Computed values

- MnFe2ZnN (P4/mmm): DFT-r2SCAN lattice constant a 3.770 Å, lattice constant c 4.019 Å
- L10 titanium aluminide: mTASK density of states within about 0.4 eV of the Fermi level 0.728 states/eV per atom
- Mo2Ge3 (C2/m), neutral Mo interstitial, 30-atom cell, Mo-rich: OFR2 (remark: doubtful: it includes the strain energy of another functional's geometry) formation energy 0.37 eV
- BaAu2SnS4(010) surface (I222), thickness t = 7.7 Å: DFT-HSE06 surface energy 0.06 J/m²
- scandium monoselenide (Cmcm): DFT-r2SCAN lattice constant a 3.828 Å, lattice constant b 6.624 Å, lattice constant c 12.92 Å, density 5.026 g/cm³, mean distance to the nearest neighbour 2.707 Å, mean distance from Se to its 6 nearest neighbours 2.738 Å
- RhZnSb(110) surface (F-43m), thickness t = 4.3 Å: DFT (LDA) (remark: doubtful) density of states within about 0.2 eV of the Fermi level 0.739 states/eV per atom
- Cs2LaAgI6 (P-3m1): MACE-MPA-0 (machine-learned potential) volume 47.5 Å³ per atom
- CaFeNiSi2 (I-4m2): DFT-PBEsol lowest optical phonon at the zone centre (negative if imaginary) 211.3 cm⁻¹
- Ta3Co6AsP5 (P31m), middle pair: PET-OMat-S (machine-learned potential) interaction energy of the pair (negative for attraction) -0.070 eV
- Sr2ScBiO6 (R-3), (11-20) surface, 5.8 Å film: DFT-HSE06 electron affinity 3.32 eV
- NbRh3 (Pm-3m), Pt substituting for Rh, 16.7% Pt: DFT-r2SCAN lattice constant a 3.882 Å, mean distance from the doped site to its 12 nearest neighbours 2.745 Å, change in volume per atom 1.265 %
- Hf4O2N3 (Cm): MACE-MPA-0 (machine-learned potential) volume 12.6 Å³ per atom